Calculated properties

| crystal | symmetry | system | method | remark | result |
|---|---|---|---|---|---|
| zinc-blende ZnS | - | Ge_Zn defect, with the pure elements as reservoirs | HSE06 hybrid DFT | not checked against measurements | formation energy with Fermi level in mid gap 2.90 eV; most stable charge with Fermi level in mid gap 1 e; formation energy with Fermi level at valence band top (charge +2) -0.40 eV; formation energy with Fermi level at valence band top (charge +1) 1.21 eV; formation energy with Fermi level at valence band top (charge 0) 2.92 eV |
| Pb2ZrTiO6 | R3m, no. 160 | Ag_Zr defect, with the pure elements as reservoirs | rev-vdW-DF2 with HSE06 band edges | not checked against measurements | formation energy with Fermi level in mid gap 8.84 eV; most stable charge with Fermi level in mid gap -3 e |
| Al8SbAs7 | F-43m, no. 216 | K_i defect, an ordered alloy, with the pure elements as reservoirs | rev-vdW-DF2 with HSE06 band edges | a lower state may be missing; not checked against measurements | formation energy with Fermi level in mid gap 2.18 eV; most stable charge with Fermi level in mid gap 1 e |
| YAl3N4 | Cm, no. 8 | Bi_Y defect, an ordered alloy, with the pure elements as reservoirs | rev-vdW-DF2 with HSE06 band edges | not checked against measurements | formation energy with Fermi level in mid gap 5.29 eV; most stable charge with Fermi level in mid gap 1 e |
| normal spinel MgAl2O4 | - | K_Al defect, with the pure elements as reservoirs | HSE06 hybrid DFT | not checked against measurements | formation energy with Fermi level in mid gap 8.37 eV; most stable charge with Fermi level in mid gap -2 e; formation energy with Fermi level at valence band top (charge +2) 11.21 eV; formation energy with Fermi level at valence band top (charge +1) 11.32 eV; formation energy with Fermi level at valence band top (charge 0) 12.11 eV; formation energy with Fermi level at valence band top (charge -1) 13.71 eV |
| rutile GeO2 | P42/mnm | Er on Ge's site, with the pure elements as reservoirs | rev-vdW-DF2 with HSE06 band edges | the guest's 4f shell is frozen; not checked against measurements | formation energy with Fermi level in mid gap -1.22 eV; most stable charge with Fermi level in mid gap -1 e |
| zinc-blende InSb | F-43m | I on Sb's site, with the pure elements as reservoirs | HSE06 hybrid DFT | an unsure finite-size correction; not checked against measurements | formation energy with Fermi level in mid gap 0.17 eV; most stable charge with Fermi level in mid gap 2 e; formation energy with Fermi level at valence band top (charge +2) -0.19 eV |
| cubic SrTiO3 | - | Pt_Sr defect, with the pure elements as reservoirs | r2SCAN with HSE06 band edges | not checked against measurements | formation energy with Fermi level in mid gap 8.06 eV; most stable charge with Fermi level in mid gap 0.00 e |
| tellurobismuthite (Bi2Te3) | - | N_Te defect, on the 6c site with 3 Bi + 2 Te neighbours at a mean 3.36 Å, with the pure elements as reservoirs | r2SCAN+rVV10 with HSE06 band edges | not checked against measurements | formation energy with Fermi level in mid gap 2.66 eV; most stable charge with Fermi level in mid gap -1 e |
| MgZnO2 | Pmc21, no. 26 | F_O defect, an ordered alloy, on the 2a site with 2 Mg + 2 Zn neighbours at a mean 1.98 Å, with the pure elements as reservoirs | rev-vdW-DF2 with HSE06 band edges | not checked against measurements | formation energy with Fermi level in mid gap -1.29 eV; most stable charge with Fermi level in mid gap 1 e |
| Al4Sb3As | P-43m, no. 215 | Sn_Al defect, an ordered alloy, with the pure elements as reservoirs | r2SCAN+rVV10 with HSE06 band edges | not checked against measurements | formation energy with Fermi level in mid gap 0.81 eV; most stable charge with Fermi level in mid gap 1 e |
| HfZrO4 | P-1, no. 2 | Co_i defect, an ordered alloy, with the pure elements as reservoirs | HSE06 hybrid DFT | a lower state may be missing; a hybrid suits this metal reservoir poorly; not checked against measurements | formation energy with Fermi level in mid gap 1.14 eV; most stable charge with Fermi level in mid gap 2 e; formation energy with Fermi level at valence band top (charge +3) -5.51 eV; formation energy with Fermi level at valence band top (charge +2) -4.31 eV; formation energy with Fermi level at valence band top (charge +1) -1.23 eV; formation energy with Fermi level at valence band top (charge 0) 3.29 eV |
| InAl3P4 | P-43m, no. 215 | Pt_In defect, an ordered alloy, with the pure elements as reservoirs | rev-vdW-DF2 with HSE06 band edges | not checked against measurements | formation energy with Fermi level in mid gap 1.62 eV; most stable charge with Fermi level in mid gap 0.00 e |
| HfSiO4 | I41/amd | Ta on Si's site, with the pure elements as reservoirs | r2SCAN with HSE06 band edges | not converged with the cell's size; not checked against measurements | formation energy with Fermi level in mid gap 2.08 eV; most stable charge with Fermi level in mid gap 1 e |
| InAlP2 | P-4m2, no. 115 | Ni_In defect, with the pure elements as reservoirs | rev-vdW-DF2 with HSE06 band edges | not checked against measurements | formation energy with Fermi level in mid gap 1.20 eV; most stable charge with Fermi level in mid gap -1 e |
| cubic CdTe | - | Mn_Cd defect, with the pure elements as reservoirs | r2SCAN+rVV10 with HSE06 band edges | not checked against measurements | formation energy with Fermi level in mid gap -0.14 eV; most stable charge with Fermi level in mid gap 0.00 e |